Computed values

Task: estimate the r2SCAN+rVV10 result for C26H32N2O2 in P1.
Answer: formation enthalpy -0.12 eV atom⁻¹

Task: estimate the r2SCAN+rVV10 result for C12H10ClNO2Ru in P-1.
Answer: C11 22.5 GPa, C12 8.8 GPa, C13 10.3 GPa, C22 30.7 GPa, C23 14.2 GPa and C33 24.1 GPa

Task: estimate the r²SCAN result for Sc11Ga4Al9 in Cmmm.
Answer: density of electronic states at ε_F 0.36 per eV per atom

Task: estimate the r2SCAN+rVV10 result for C6H4AgNO2 in P2_1/c.
Answer: valence-band separation E_v1 − E_v2 0.00 eV

Task: estimate the r²SCAN result for Mg2Sn3 in Imma.
Answer: mean Bader basin volume V_Bader of Mg 7.2 Å³ and mean Bader basin volume V_Bader of Sn 37.6 Å³

Task: estimate the r2SCAN+rVV10 result for KSmMgCl6 in P-31c.
Answer: atomic volume 28.9 A^3/atom

Q: What does r2SCAN+U give for RaNiCm2O5 in Immm?
A: The average net Bader charge per Ra atom is 1.58 e, the average net Bader charge per Ni atom is 1.25 e, the ⟨q_Bader⟩(Cm) is 2.03 e and the average net Bader charge per O atom is -1.38 e.

Task: estimate the HSE result for RbK2CmV2O8 in P-3m1.
Answer: calculated bandgap energy 4.56 eV

Task: estimate the r2SCAN+U result for Gd2Mo2O7 in I4_1/a.
Answer: Pugh's ratio B/G 2.17, longitudinal acoustic velocity 6.53 km/s, v_t 3.49 km/s, Debye velocity 3.90 km/s, Debye temperature (Θ_D) 497 K and minimum lattice thermal conductivity κ_min 1.4 W/(m K)

Q: What does r²SCAN give for Y2CrTcSi2C in Cm?
A: The EFG V_zz (Cr) is -2.37 ×10²¹ V/m², the chromium electric field gradient (EFG) asymmetry parameter is 0.24, the Cr quadrupolar coupling magnitude is 8.59 MHz, the position of the highest-frequency peak in the chromium NQR spectrum is 4.34 MHz, the EFG V_zz (Tc) is 5.32 ×10²¹ V/m² and the technetium electric field gradient (EFG) asymmetry parameter is 0.39.

Q: What does HSE give for Li4FeSiO6 in C2?
A: The calculated minimum direct band gap is 3.45 eV.

Q: What does r²SCAN give for La5MgGa4 in P4/mmm?
A: The unscreened Drude ħω_p is 2.74 eV, the lowest bare plasma energy over all polarisations is 2.12 eV, the lowest plasmon frequency is 12.24 eV, the −Re(ε)/Im(ε) at a wavelength of 633 nm is 0.17, the solar energy absorption of an opaque layer is 37 % and the daylight transmission at 10 nm thickness is 19 %.

Q: What does r²SCAN give for rock-salt HfN in Fm-3m?
A: The imaginary part of the dielectric constant due to interband transitions at 3 eV is 0.72 and the imaginary part of the dielectric constant due to interband transitions at 5 eV is 1.9.

Q: What does r²SCAN give for Pd2AgGa6 in C2/m?
A: The reflectance (λ = 450 nm) is 67 %, the reflectance (λ = 550 nm) is 64 %, the reflectance (λ = 633 nm) is 62 % and the reflectance (λ = 650 nm) is 62 %.

Task: estimate the r²SCAN result for MgHfMoO6 in P4_2nm.
Answer: ΔE_hull 98 meV atom⁻¹, cohesive energy of the solid 6.25 eV atom⁻¹, volumetric mass density 6.35 g/cc and DFT+SOC formation energy -2.829 eV atom⁻¹

Q: What does r²SCAN give for BaAgAuSn2 in I-4m2?
A: The EFG V_zz (Sn) is 9.87 ×10²¹ V/m² and the tin electric field gradient (EFG) asymmetry parameter is 0.58.

Q: What does r²SCAN give for BiPt2O6 in P-31m?
A: The σ_abs/V for a small spherical nanoparticle in water at λ = 400–700 nm is 6.4 μm²/μm³ and the σ_abs/V for a small spherical nanoparticle in water at λ = 700–1350 nm is 12 μm²/μm³.

Q: What does r²SCAN give for Fe2AlSi in Pm-3m?
A: The reflectance trough wavelength is 440 nm and the minimum reflectance of the dip is 40 %.

Task: estimate the r2SCAN+rVV10 result for C16H20Mo6N6NiO22 in P-1.
Answer: calculated bandgap energy 2.27 eV

Task: estimate the r²SCAN result for KPt2F11 in Ibam.
Answer: average spin moment per Pt atom including induced moments 1 μ_B

Task: estimate the r²SCAN result for Zr6CrTe2 in P-62m.
Answer: number of electrons in occupied 5p states per Te atom 4.2 and band center ε_5p − E_F of occupied Te states -5.12 eV

Q: What does r2SCAN+rVV10 give for Rb2U2PuTe6 in C2/m?
A: The number of electrons in occupied 5f states per Pu atom is 5.3, the occupied Pu 5f band centre relative to the VBM is -1.13 eV, the number of electrons in occupied 5s states per Te atom is 1.7, the occupied Te 5s band centre relative to the VBM is -10.65 eV, the number of electrons in occupied 5p states per Te atom is 4.5 and the occupied Te 5p band centre relative to the VBM is -2.28 eV.

Task: estimate the r²SCAN result for ScZr2TaO in P4/mmm.
Answer: calculated E_gap with SO coupling 0.00 eV

Q: What does r²SCAN give for PrRh2Si2 in I4/mmm?
A: The number of electrons in occupied 5d states per Pr atom is 2.2, the band center ε_5d − E_F of occupied Pr states is -2.84 eV, the number of electrons in occupied 4d states per Rh atom is 8.3, the band center ε_4d − E_F of occupied Rh states is -3.38 eV, the number of electrons in occupied 3p states per Si atom is 2.7 and the band center ε_3p − E_F of occupied Si states is -3.77 eV.

Q: What does r2SCAN+U give for KZnMoF6 in Imma?
A: The paramagnetic Curie–Weiss temperature is -1.9 K.

Q: What does r²SCAN give for NiPd in C2/m?
A: The C46 is 22.4 GPa.

Task: estimate the r2SCAN+rVV10 result for Tl3Mn2VTe6 in C2/m.
Answer: Tl 6s projected DOS at the Fermi level (states/eV per Tl atom) 0.068, Tl 6p projected DOS at the Fermi level (states/eV per Tl atom) 0.13, Mn 3d projected DOS at the Fermi level (states/eV per Mn atom) 0.21, V 3d projected DOS at the Fermi level (states/eV per V atom) 1.04, Te 5s projected DOS at the Fermi level (states/eV per Te atom) 0.013 and Te 5p projected DOS at the Fermi level (states/eV per Te atom) 0.40

Q: What does r2SCAN+rVV10 give for C2H8N10O2 in P2_1/c?
A: The formation enthalpy is -0.10 eV atom⁻¹.

Q: What does r²SCAN give for AlAmTeO6 in P-31c?
A: The atomic volume is 12.5 A^3/atom.

Task: estimate the r²SCAN result for ErV2Ga4 in I4/mmm.
Answer: number of electrons in occupied 4p states per Ga atom 2.3 and band center ε_4p − E_F of occupied Ga states -3.47 eV

Q: What does r²SCAN give for ZrTiRh2Bi2 in Pm?
A: The distance between the nearest rhodium and bismuth atoms is 2.68 Å, the distance between the nearest titanium and rhodium atoms is 2.68 Å and the distance between the nearest zirconium and rhodium atoms is 2.74 Å.

Q: What does r2SCAN+rVV10 give for Sb3O2S2 in C2/m?
A: The calculated E_gap with SO coupling is 0.00 eV.